* Nb₂MoC₂Cl₂ (space group R3̄m): r²SCAN+rVV10 average volume per atom 15.2 A^3/atom
* Ca₂LaN₂ (calcium lanthanum nitride) (space group P3̄m1), (101̄3) slab: r²SCAN+rVV10 vacuum work function 2.97 eV
* Be4SiP4 (space group P-43m): DFT (r2SCAN) modulus of rigidity 73 GPa, E 178 GPa
* Li-Ca-Mg compound LiCa₂Mg₃ (space group R3̄m): DFT (r2SCAN) average volume per atom 28.0 A^3/atom